NiAlSn [F-43m]
functional: MACE-MPA-0 (machine-learned potential)
formation energy per atom: -0.34 eV/atom

BaCaSr<sub>2</sub>Zn<sub>2</sub>Bi<sub>4</sub> [Cm], (001) in-plane biaxial strain of +3%
functional: r²SCAN
cell parameter a: 18.30 Å
cell length b: 4.918 Å
lattice parameter c: 7.782 Å
density: 6.265 g cm⁻³
⟨d<sub>NN</sub>⟩: 3.072 Å
minimum distance from Ca to its nearest neighbors: 3.213 Å

Cr<sub>2</sub>Pd<sub>3</sub>Pt<sub>5</sub> [Pm], alternating spin-up and spin-down (001) planes
functional: PBEsol+SOC
remark: doubtful: it includes the strain energy of another functional's geometry
energy relative to the FM-initialized state: -249.9 meV per Cr atom

TiIr [Pm-3m]
functional: GGA-PBEsol
remark: doubtful: two programs disagree under PBEsol
refractive index n (λ = 589 nm): 3.487
k (193 nm): 2.356